CoNi2Zn intermetallic [R-3m, #166] by hybrid DFT (HSE06) => near-Fermi-level density of states (DOS, window half-width ≈ 0.2 eV) 0.495 states/eV per atom, near-EF spin polarization -53.99 %, maximum spin magnetic moment on a single atom 2.121 Bohr magnetons
Hf3Fe8Ga intermetallic [Cm, #8] by DFT (r2SCAN) => near-Fermi-level density of states (DOS, window half-width ≈ 0.4 eV) 0.605 states/eV per atom, near-EF spin polarization -18.43 %, maximum spin magnetic moment on a single atom 2.422 Bohr magnetons
Cs2Rb2HgBi2 [R-3m], (11-20) surface, 6.4 Å film by DFT-LDA => ionization potential 2.41 eV
VRh intermetallic [P2/m, #10], (001) surface plane, 19.5 Å film by mBEEF => vacuum work function 4.76 eV
Nb2Pt9Au intermetallic [P4/mmm, #123], H_i×, 24-atom cell, from the pure elements by DFT (PBEsol) => formation energy 0.44 eV
Hf3Sc3Ru4Ni2 intermetallic [I4/mmm, #139] by DFT (r2SCAN) => volume per atom 16.3 Å³/atom
ThOI2 [R3m, #160], atomically thin sheet, 4 layers by rVV10 => calculated minimum vertical band gap 1.452 eV
Ge2Si2C [Cm] by MACE-MPA-0 (machine-learned potential) => lowest optical phonon frequency at Γ (imaginary shown as negative) 91.06 cm⁻¹
Pd2Au [I4/mmm] by DFT-LDA => near-Fermi-level density of states (DOS, window half-width ≈ 0.4 eV) 1.283 states/eV per atom
Na3Tl2Br5 [C2/m], (100) surface, 12.6 Å film by mBEEF => ionization potential 6.61 eV
Al2S3 (aluminum sulfide) [Cmc21, #36] by r2SCAN+rVV10 => hole effective mass mh* harmonically averaged over directions 1.023 m0
Hg2ZnTe3 (mercury zinc telluride) [Cc, #9] by r2SCAN+SOC (remark: doubtful: it includes the strain energy of another functional's geometry) => ΔHf -0.33 eV per atom